Simulation summary

Task: estimate the PET-MAD-S 1.6 (machine-learned potential) result for tetragonal ordered Mo0.5W0.5Si2(100) surface (space group P4/nmm) (d_slab = 4.8 Å).
Answer: surface energy 2.78 J/m²

Q: What does PET-OMat-S (machine-learned potential) give for hexagonal NiPt(11-20) surface (space group P-6m2) (d_slab = 8.0 Å)?
A: The surface energy is 2.22 J/m².